Calculated properties

- BaCaTe4 (space group P4/nbm): HSE06 calculated band gap 0.85 eV
- Mn$_2$Pd$_3$Pt$_3$ (space group Pmmm, #47): r²SCAN states at the Fermi level per eV per atom of its element (Mn 3d) 0.24, states at the Fermi level per eV per atom of its element (Pd 4d) 0.90, states at the Fermi level per eV per atom of its element (Pt 5d) 0.94
- SrMg$_4$Ge$_3$ (space group P4/mmm, #123): r²SCAN (remark: metallic, and in good metals electrons carry most of the heat) bulk over shear modulus 1.24, longitudinal sound speed 5.48 km/s, transverse sound speed 3.41 km/s, mean sound speed 3.76 km/s, Debye temperature 396 K, minimum lattice thermal conductivity 0.86 W/(m K)
- TiSi (space group Cmcm, #63): r²SCAN elastic constant (C11) 227 GPa, elastic constant (C12) 69.6 GPa, elastic constant (C13) 122 GPa, elastic constant (C22) 366 GPa, elastic constant (C23) 67.0 GPa, elastic constant (C33) 293 GPa
- K$_4$O(NO$_2$)$_2$ (space group Ccce, #68): r2SCAN shifted to the HSE06 gap refractive index at long wavelengths 1.60, electronic permittivity 2.55, refractive index at 589 nm 1.48, birefringence at long wavelengths 0.064, birefringence at 589 nm 0.058, onset of direct absorption at 1 per μm 1.51 eV
- LaPdIn$_6$ (space group P4/mmm, #123): r²SCAN colour CIELAB (L*) 83, colour CIELAB (a*) 0.00, colour CIELAB (b*) -2, colour CIELAB (C*) 2
- Ag4Si (space group P-421c): r²SCAN electrons per atom (filled shells, Ag 4d) 9.8, band centre from the Fermi level (filled shells, Ag 4d) -5.10 eV, electrons per atom (filled shells, Si 3p) 3.6, band centre from the Fermi level (filled shells, Si 3p) -3.45 eV
- KTaI$_3$Cl$_3$ (space group R3m, #160): r2SCAN+rVV10 electron density of states mass 6.2 m_e, effective density of conduction states at 300 K 3.9e+20 per cm³, distance to the next conduction band 0.00 eV, hole mass 1.2 m_e, hole density of states mass 3.1 m_e, effective density of valence states at 300 K 1.4e+20 per cm³
- BaSr$_2$Ca$_6$ (space group P4$_2$/mnm, #136): r²SCAN mean Bader basin volume (Ba) 44.7 Å³, mean Bader basin volume (Sr) 34.8 Å³, mean Bader basin volume (Ca) 51.3 Å³
- In5Al (space group I4/mcm): r²SCAN mean Bader basin volume (In) 26.9 Å³, mean Bader basin volume (Al) 18.4 Å³
- NOF (space group P2$_1$2$_1$2$_1$, #19): r2SCAN+rVV10 mean electron mass 4.70 m_e
- SrYCuSe3 (space group Pnma): r2SCAN shifted to the HSE06 gap refractive index at 589 nm (along a) 2.77, refractive index at 589 nm (along b) 2.78, refractive index at 589 nm (along c) 2.69
- Ba$_5$As$_4$ (space group Cmce, #64): r2SCAN+rVV10 mean Bader charge (Ba) 1.27 e, mean Bader charge (As) -1.58 e
- Ti2Pd2GaAl (space group P-6m2): r²SCAN quadrupole coupling size (Ga) 35.4 MHz, highest NQR line (Ga) 17.7 MHz, field gradient Vzz (Al) 2.82 ×10²¹ V/m², field gradient's asymmetry (Al) 0.00, quadrupole coupling size (Al) 9.98 MHz, highest NQR line (Al) 2.99 MHz
- Ag$_2$SeO$_3$ (space group P2$_1$/c, #14): r²SCAN electron density of states mass 0.96 m_e, effective density of conduction states at 300 K 2.4e+19 per cm³, distance to the next conduction band 0.58 eV, hole mass 3.9 m_e, hole density of states mass 9.0 m_e, effective density of valence states at 300 K 6.7e+20 per cm³
- Pt$_2$CoGa (space group I4/mmm, #139): r²SCAN net moment 0.55 μB/atom